Calculated properties

## KMg2ScSe2S2 in P-3m1
HSE results
theoretical least direct gap: 3.11 eV

## CuIrO2 in R-3m
HSE results
theoretical least direct gap: 2.91 eV
density: 9.82 g/cm³
energy above competing phases: 75 meV/atom

## tetragonal BePtS₂ in P4̄m2, No. 115
HSE results
theoretical least direct gap: 2.30 eV

## monoclinic Rb₃CuO₂ in P2₁/c, No. 14
r2SCAN+U results
theoretical least direct gap: 2.15 eV